Calculated properties

orthorhombic Ti3Sn7O20 in Cmmm / r²SCAN / density: 6.18 g/cm³ / energy above competing phases: 30 meV/atom / cohesive energy: 5.40 eV/atom
cubic TiPdGe in F-43m / r²SCAN / density: 7.27 g/cm³ / energy above competing phases: 62 meV/atom / cohesive energy: 4.89 eV/atom
rhombohedral BaCeO3 in R-3c / r²SCAN / density: 6.30 g/cm³ / energy above competing phases: -36 meV/atom / cohesive energy: 6.33 eV/atom; vs experiment: BaCeO3 (perovskite type, Pnma): density 6.355 g/cm³ (X-ray cell volume)
orthorhombic ZnAl4As4Se in Pmn21 / r²SCAN / density: 4.01 g/cm³ / energy above competing phases: 1 meV/atom / cohesive energy: 3.65 eV/atom
cubic Bi3Ru3O11 in Pn-3 / r²SCAN / density: 9.10 g/cm³ / energy above competing phases: -7 meV/atom / cohesive energy: 4.59 eV/atom / states at Fermi level: 0.21 per eV per atom; vs experiment: density 8.8 g/cm³ (Bi3GaSb2O11 type, directly measured, not X-ray density)
orthorhombic Rb2CuTaSe4 in Fddd / r2SCAN+rVV10 / density: 5.00 g/cm³ / energy above competing phases: -11 meV/atom / cohesive energy: 4.22 eV/atom
monoclinic LiVTe2 in C2/m / r2SCAN+rVV10 / density: 5.65 g/cm³ / energy above competing phases: 23 meV/atom / cohesive energy: 3.67 eV/atom / states at Fermi level: 0.31 per eV per atom
monoclinic C2F6 in C2/m / r2SCAN+D4 / density: 2.38 g/cm³ / energy above competing phases: 69 meV/atom